Within HSE06, SrSF (C2/m) is found to have a calculated smallest direct gap of 3.883 eV.
Within GAM, Ta3AsP2 (Fdd2) is found to have a shear modulus (Hill average) of 125.7 GPa, a Young's modulus (Hill average) of 314.1 GPa, a highest zone-centre vibration of the computed cell of 434.5 cm⁻¹, a Poisson's ratio (Hill average) of 0.249, a longitudinal speed of sound in a polycrystal of 5.547 km/s and a transverse speed of sound in a polycrystal of 3.206 km/s.
AcBr2I (Cmcm) (uniaxial strain ∥ [010]: +3%, transverse dimensions constant) was studied in PBEsol, where its static dielectric constant equals 10.4.
When GaN (2H, P63mc) is measured, the band gap is 3.44 eV (direct). Within HSE06, GaN (P42/mnm) is found to have a calculated band gap of 3.19 eV.
Within PBEsol, ZnRbP (P6_3/mmc) is found to have an electron effective mass of 0.14 m_e.
Within r2SCAN, Mg3Mn2HgS6 (P3m1) (remark: not the ground state) is found to have a volume of 23.1 Å³/atom.
ZrTe2 (R-3m) ((0001) in-plane biaxial strain of +0.5%) was studied in LDA, where its volume equals 30.0 Å³/atom.
Ta3TiSi2 (Fmm2) (under biaxial strain of +1.5% in the (001) plane, other dimensions fixed) was studied in r2SCAN, where its mean distance to the nearest neighbour equals 2.615 Å, its shortest distance from Ti to its first shell of neighbours equals 2.656 Å and its longest distance from Ti to its first shell of neighbours equals 3.341 Å.